DFT results

| compound | symmetry | case | method | result |
|---|---|---|---|---|
| ZrSeHI | - | 2D slab, 2L, θ = 180°, Se atop H | rev-vdW-DF2 | interlayer binding energy Eb of the two sheets 0.290 J m-2 |
| SnPbO2 | Pm | 1 + 1 superlattice | rev-vdW-DF2 | volume 18.7 Å³ per atom |
| HfV3 | P4/nmm, #129 | - | DFT-HSE06 | calculated energy band gap 0.00 eV |
| ZnIn2GeAs2P2 | P-421m | 2 + 2 superlattice | CAM-B3LYP | calculated energy band gap 3.54 eV |